DFT results

amorphous InGaZnO4, O atom (bonded to 1 In and 3 Ga; to 1 In and 2 Ga without the defect; 3.41 Å from the defect) at an O vacancy (charge 0; the missing O was bonded to 1 In, 1 Ga and 2 Zn; nearest metals In at 1.7 Å, Ga at 1.7 Å, Zn at 2.4 Å, Zn at 2.8 Å and In at 3.6 Å)
functional: HSE06 on r2SCAN geometries
remark: such values missed their lab check; a learned potential made the glass
quadrupole coupling C_Q of ¹⁷O: 2.10 MHz